First-principles data

| Crystal | Symmetry | Case | lab value | Theory | Remark | Result |
|---|---|---|---|---|---|---|
| ZrHfO4 | I-4m2 | +3% biaxial strain in the (001) plane | - | GW (G0W0 from PBE) | - | computed smallest direct gap 5.817 eV |
| Ta2ZrC3 | #11 | +0.5% uniaxial strain along [001] | - | PBEsol | - | volume 11.5 Å³ per atom |
| SnGe2SiO8 | C2/m | +1% uniaxial strain along [001] | - | HSE06@PBE | - | computed smallest direct gap 3.698 eV |
| K2TaNbO6 | Fm-3m | - | - | LDA | doubtful | hole mass (harmonic mean over directions) 1.435 m_e |
| CsCl-type CsBr | #221 | - | band gap 7.3 eV (CsCl type, mostly low-temperature values) | HSE06 | - | computed band gap 5.42 eV |
| TaK2SbO6 | #123 | - | - | r2SCAN | - | energy of formation -2.37 eV per atom |
| Al3InN4 | Cm | +0.75% uniaxial strain along [010] | - | r2SCAN | - | mean electron mass 0.26 electron masses |
| PbNi2As | #62 | - | - | PBE | - | energy of formation -0.06 eV per atom |
| MnBaAs | #19 | - | - | PBE | - | lattice constant a 6.195 Å; lattice constant b 6.830 Å; lattice constant c 7.513 Å |
| YGaIn2N4 | #6 | -1% uniaxial strain along [001] | - | HSE06@PBE | - | computed smallest direct gap 1.684 eV |
| Al2YbYO6 | #164 | - | - | PBEsol | - | bulk modulus 191 GPa |
| Cr4S3OBr4 | - | nanosheet | - | PBE+U | - | largest spin moment on one atom 3.216 μB |
| Ni3CoSi8 | #47 | +1.12% shear strain between [001] and [100] | - | GFN1-xTB (tight binding) | - | energy relative to the unstrained cell -0.050 meV/atom; shear stress -0.127 GPa |
| Ti3HfO8 | #6 | +2% biaxial strain in the (001) plane | - | SCAN | - | hole mass (harmonic mean over directions) 2.215 m_e |
| Ni2Co3Ge2Si3 | #65 | - | - | PBE+D3(BJ) | - | volume 11.9 Å³ per atom |
| GaS | #194 | started as wurtzite | GaS (hexagonal, P63/mmc): density 3.75 g/cm³ | r2SCAN+D3(BJ) | - | density 4.043 g/cm³; mean distance to the nearest neighbour 2.520 Å; lattice constant a 4.365 Å; lattice constant c 5.066 Å; shortest distance from Ga to another atom 2.520 Å |